Simulation summary

We ran HSE06 on WTiSiGe [Pmm2] and found that its computed band gap Eg is 0.00 eV.
We ran sX-LDA on SnHfSiGeO7 [P1] (-2.4% uniaxial strain along [001]) and found that its computed band gap Eg is 3.79 eV.
When HfPdCu [P4/nmm] is calculated with HSE06, the computed band gap Eg is 0.00 eV.
We ran HSE06 on MgLuCu2 [Fm-3m] and found that its bulk modulus B0 is 71 GPa.